Pt3Si(11-1) deposited on MgPSe3(0001) | r2SCAN+rVV10 (remark: this method failed a lab check: work of separation) | W_sep: 0.86 J m-2
R-3m PtCoO2(0001) on P-6m2 GaSe(0001) | r2SCAN+rVV10 (remark: this method failed a lab check: work of separation) | W_sep: 1.90 J m-2
ZnSiO3(110) deposited on cubic HfO2(111) | r2SCAN+rVV10 | W_sep: 1.35 J m-2 | smallest cross-interface atomic separation: 1.90 Å | interfacial dipole shift: 0.23 eV
monoclinic MoO2(10-1) deposited on Cu2CdSnTe4(101) | r2SCAN+rVV10 (remark: this method failed a lab check: work of separation) | W_sep: 0.75 J m-2
ZnTe(110) deposited on CdSnP2(110), fit 2 | r2SCAN+rVV10 | W_sep: 1.22 J m-2 | min. cross-interface atomic distance: 2.30 Å | potential step due to the interface dipole: -0.02 eV
V2B3(010) deposited on PbSe(100) | r2SCAN+rVV10 (remark: this method failed a lab check: work of separation) | W_sep: 2.02 J m-2
TbTe(100) deposited on MnTe(11-20) | r2SCAN+rVV10 (remark: this method failed a lab check: work of separation) | W_sep: 0.43 J m-2
Nb2O5(100) deposited on Rb2O(111) | r2SCAN+rVV10 | W_sep: 0.53 J m-2 | smallest cross-interface atomic separation: 2.82 Å | interfacial dipole shift: 3.24 eV
ThNi2(10-10) deposited on TiTe2(0001) | r2SCAN+rVV10 | W_sep: 2.12 J m-2 | smallest cross-interface atomic separation: 2.41 Å | contact potential difference: -0.57 eV
P-3m1 AgScSe2(10-10) on Pm-3m PbTiO3(100) | r2SCAN+rVV10 | W_sep: 0.86 J m-2 | smallest cross-interface atomic separation: 2.15 Å | interfacial dipole shift: 1.63 eV
NiMnSb(110) deposited on ScAlN2(010) [wurtzite (10-10)] | r2SCAN+rVV10 (remark: this method failed a lab check: work of separation) | W_sep: 1.64 J m-2
TaC(100) deposited on InGaZnO4(11-20) | r2SCAN+rVV10 (remark: this method failed a lab check: work of separation) | W_sep: 1.81 J m-2